Calculated properties

## methylated amorphous SiO₂ with 2.8 Si-CH₃/nm² and 1.4 OH/nm² (model of SiOCH), reaction O-H* + SiH3(NSi2H6) → O-SiH2(NSi2H6)* + H2, 1.45 nm² surface unit cell, gas-phase pressure of 10 Pa
transition-state theory on HSE06-D3(BJ)//r2SCAN+rVV10 results
remark: r2SCAN+rVV10 missed its lab check on sticking probabilities; one patch of a glass that a learned potential made; the slab may have a lower form; with estimated vibrations
log10 of the net rate per site in s⁻¹, ignoring competing reactions (150 °C): -9.1
log10 of the net rate per site in s⁻¹, ignoring competing reactions (250 °C): -7.6
log10 of the net rate per site in s⁻¹, ignoring competing reactions (350 °C): -6.6
log10 of the net rate per site in s⁻¹, ignoring competing reactions (450 °C): -5.8

## amorphous HfO2 with 6.7 OH per nm², reaction O-H* + Hf(OtBu)4 → O-Hf(OtBu)3* + tBuOH (Hf(OtBu)4 = tetrakis(tert-butoxo)hafnium) at a full inhibitor layer of bis(dimethylamino)dimethylsilane (bound by SiMe2(NMe2)2 + H* → SiC4H12N* + C2H7N; 1.7 per nm²), 1.19 nm² cell, gas at 10 Pa
transition-state theory on rev-vdW-DF2//r2SCAN+rVV10 results
remark: not checked against measurements; a higher saddle may lie on the way; a surface atom is drawn up, over an unknown barrier; an unconfirmed saddle; crowded by its periodic images; one patch of a glass that a learned potential made; with estimated vibrations
log10 of the net rate per site in s⁻¹, ignoring competing reactions (150 °C): -13.9
log10 of the net rate per site in s⁻¹, ignoring competing reactions (250 °C): -12.6
log10 of the net rate per site in s⁻¹, ignoring competing reactions (350 °C): -11.6

## bare W(110) surface, reaction BuPO3H2 → C4H10O3P* + H* (by C-H scission; BuPO3H2 = butylphosphonic acid), 1.13 nm² surface unit cell, gas-phase pressure of 10 Pa
transition-state theory on optB88-vdW//r2SCAN+rVV10 results
remark: r2SCAN+rVV10 missed its lab check on sticking probabilities; assumes that the H is carried off; with estimated vibrations
log10 of the net rate per site in s⁻¹, ignoring competing reactions (150 °C): 3.4
log10 of the net rate per site in s⁻¹, ignoring competing reactions (250 °C): 4.2
log10 of the net rate per site in s⁻¹, ignoring competing reactions (350 °C): 4.2
log10 of the net rate per site in s⁻¹, ignoring competing reactions (450 °C): 4.1

## bare Mo(110) surface, reaction [O]* + Ru(tmm)(CO)3 → [O]Ru(tmm)(CO)2* + CO (Ru(tmm)(CO)3 = tricarbonyl(trimethylenemethane)ruthenium) at a full inhibitor layer of acetic acid (bound by AcOH → C2H3O* + O* + ½ H2; 3.9 per nm²), 1.54 nm² surface unit cell, gas-phase pressure of 10 Pa
transition-state theory on r2SCAN+rVV10 results
remark: not checked against measurements; from a constrained structure, not a true saddle; the separated products may be too high; the top may be a constrained point on the way into the layer; with estimated vibrations
log10 of the net rate per site in s⁻¹, ignoring competing reactions (150 °C): -12.3
log10 of the net rate per site in s⁻¹, ignoring competing reactions (250 °C): -10.5
log10 of the net rate per site in s⁻¹, ignoring competing reactions (350 °C): -9.2

## amorphous Al₂O₃ surface with an OH density of 7.2 nm⁻², reaction C3H7O* + H2 → iPrOH + H* at a full inhibitor layer of isopropanol (bound by iPrOH + OH* → C3H7O* + H2O; 3.6 per nm²), 1.11 nm² surface unit cell, gas-phase pressure of 10 Pa
transition-state theory on ωB97M-V//r2SCAN+rVV10 results
remark: r2SCAN+rVV10 missed its lab check on layers' densities and losses; one patch of a glass that a learned potential made; the slab has a lower form
log10 of the net rate per site in s⁻¹, ignoring competing reactions (150 °C): -22.1
log10 of the net rate per site in s⁻¹, ignoring competing reactions (250 °C): -16.4
log10 of the net rate per site in s⁻¹, ignoring competing reactions (350 °C): -12.6
log10 of the net rate per site in s⁻¹, ignoring competing reactions (450 °C): -10.0

## bare Ru(0001), reaction Ru(tmm)(CO)3 → C7H5O3Ru* + H* (by C-H scission; Ru(tmm)(CO)3 = tricarbonyl(trimethylenemethane)ruthenium) at a full inhibitor layer of pentanenitrile (bound by BuCN → C5H8N* + ½ H2; 2.5 per nm²), less one molecule per cell,, 1.57 nm² cell, gas at 10 Pa
transition-state theory on r2SCAN+rVV10 results
remark: not checked against measurements; assumes that the H is carried off; with estimated vibrations
log10 of the net rate per site in s⁻¹, ignoring competing reactions (150 °C): 4.2
log10 of the net rate per site in s⁻¹, ignoring competing reactions (250 °C): 4.2
log10 of the net rate per site in s⁻¹, ignoring competing reactions (350 °C): 4.1

## bare TiN(100), reaction [C4H9S]* + MoOF4 → F* + [C4H9S]MoOF3* at a full inhibitor layer of butanethiol (bound by BuSH → C4H9S* + ½ H2; 5.6 per nm²), 1.78 nm² cell, gas at 10 Pa
transition-state theory on optB88-vdW//r2SCAN+rVV10 results
remark: not checked against measurements; from a constrained structure, not a true saddle; in the adsorbed product the ligand only bridges to the surface; its electronic state is in doubt; other bonds change too; the adsorbed precursor is ionized, so this holds only at about one per cell; the product can fall back, so it assumes a further step that takes 1 s; the reference layer relaxed to a lower form; the top may be a constrained point on the way into the layer; with estimated vibrations
log10 of the net rate per site in s⁻¹, ignoring competing reactions (250 °C): -7.1
log10 of the net rate per site in s⁻¹, ignoring competing reactions (400 °C): -7.2
log10 of the net rate per site in s⁻¹, ignoring competing reactions (550 °C): -8.4

## amorphous TiO₂ surface with an OH density of 4.1 nm⁻², reaction O-H* + TiCl4 → O-TiCl3* + HCl at a full inhibitor layer of acetic acid (bound by AcOH + OH* → C2H3O2* + H2O; 4.1 per nm²), less one molecule per cell,, 1.46 nm² surface unit cell, gas-phase pressure of 10 Pa
transition-state theory on r2SCAN+rVV10 results
remark: not checked against measurements; one patch of a glass that a learned potential made; with estimated vibrations
log10 of the net rate per site in s⁻¹, ignoring competing reactions (150 °C): 4.2
log10 of the net rate per site in s⁻¹, ignoring competing reactions (250 °C): 3.8
log10 of the net rate per site in s⁻¹, ignoring competing reactions (350 °C): 3.3